Calculated properties

MACE-MPA-0 (machine-learned potential) run on Ga2 In3 P2 Sb3 (C2), -1.6% biaxial strain in the (010) plane finished: lowest Γ-point phonon frequency excluding acoustic modes (imaginary reported as negative) = 58.31 cm-1
hybrid DFT (HSE06) run on silver aluminum sulfide AgAlS2 (R3m) finished: calculated electronic band gap = 2.73 eV [measured: AgAlS2 (chalcopyrite, I-42d): band gap 3.13 eV]
hybrid DFT (HSE06) run on YSc2InN4 (P4/mmm) finished: calculated electronic band gap = 1.20 eV
SevenNet-l3i5 (machine-learned potential) run on intermetallic MnRhBi (F-43m) finished: ω_max(Γ) of the simulation cell = 199.1 cm-1
AM05 run on intermetallic Mg4Au4Al3Ga (P-43m) finished: V/N = 19.8 Å^3/atom
hybrid DFT (HSE06) run on AgBS2 (C2/m) finished: DOS within ~0.2 eV of EF = 0.235 states/eV per atom
SevenNet-0 (machine-learned potential) run on As3 Ga3 In1 N1 (Pm), +3% biaxial strain in the (010) plane finished: lowest Γ-point phonon frequency excluding acoustic modes (imaginary reported as negative) = 48.78 cm-1
DFT (PBEsol) run on manganese nickel oxide MnNiO2 (Cmmm), at 4 GPa finished: V/N = 9.2 Å^3/atom